When ScRhGe [No. 189] (at the r2SCAN equilibrium geometry) is calculated with HSE, the ρλ along the a axis at constant λ is 136 ×10⁻¹⁶ Ω m², the ρ₀λ product along c (constant mean free path approximation) is 6.95 ×10⁻¹⁶ Ω m² and the constant-mean-free-path ρλ (harmonic mean over the three principal axes) is 18.9 ×10⁻¹⁶ Ω m².

We ran r2SCAN+rVV10//rev-vdW-DF2 on Pd2N [Pnnm] (remark: not checked against measurements; counts from a falsely ferromagnetic state of an element; has imaginary modes) and found that its ΔG_f(200 °C) from Pd(s) and N2(g, 1 bar), harmonic approximation is 0.660 eV per atom, its ΔG_f(300 °C) from Pd(s) and N2(g, 1 bar), harmonic approximation is 0.677 eV per atom and its ΔG_f(400 °C) from Pd(s) and N2(g, 1 bar), harmonic approximation is 0.694 eV per atom.

When an In atom (bonded to 6 O; 2.68 Å from the defect) at interstitial H (charge +1; as a hydroxyl; nearest metals In at 2.5 Å, In at 2.7 Å, Zn at 2.8 Å, In at 2.9 Å and In at 3.0 Å) in non-crystalline In–Ga–Zn oxide with [In]:[Ga]:[Zn] = 5:1:3 is calculated with r²SCAN (remark: such values missed their lab check, which had only other elements; a learned potential made the glass), the indium-115 quadrupolar coupling C_Q is 145 MHz and the quadrupole asymmetry parameter η is 0.29.

When the gas-phase dissociative ionization e⁻ + InMe2(OSiH3) → InMe(OSiH3)⁺ + CH3 + 2 e⁻ is calculated with B2GP-PLYP-D3(BJ)//ωB97X-D3(BJ) (remark: not checked against measurements), the 0 K thermochemical limit for the reaction is 9.27 eV.

When mode I cleavage on (110) in AlAs [No. 216] (cleaved between atomic layers 2.01 Å apart, each surface terminated by both Al and As) is calculated with r²SCAN, the rigid decohesion energy at an opening of 1.05 Å is 1.471 J/m^2, the rigid decohesion energy at an opening of 1.4 Å is 1.932 J/m^2, the rigid decohesion energy at an opening of 1.9 Å is 2.356 J/m^2, the rigid decohesion energy at an opening of 2.6 Å is 2.620 J/m^2, the rigid decohesion energy at an opening of 3.6 Å is 2.732 J/m^2 and the rigid separation energy in the large-separation limit is 2.765 J/m^2.

When Fe on Si's site in beta-Si3N4 [P63/m] (with the pure elements as reservoirs) is calculated with rev-vdW-DF2 with HSE06 band edges (remark: not checked against measurements), the defect formation energy with E_F halfway between the VBM and CBM is 3.72 eV and the ground-state defect charge for E_F − E_V = E_g/2 is -1 e.

We ran HSE on a Mg-on-Ga substitution in GaAs (defect charge of -1) and found that its radial distance R of the 4 nearest As atoms from Mg is 2.53 Å and its Mg–As bond-stretching force constant (4 nearest As neighbours) is 5.4 eV/Å².

We ran a collision-limit estimate on r2SCAN-D4//PBE0-D3(BJ) on the gas-phase reaction GeMe(NMe2)3 → Ge(NMe2)3 + Me (remark: not checked against measurements) and found that its log10 k_∞ (s⁻¹), upper bound, 200 °C is -12.1, its log10 k_∞ (s⁻¹), upper bound, 300 °C is -6.7 and its log10 k_∞ (s⁻¹), upper bound, 400 °C is -3.0.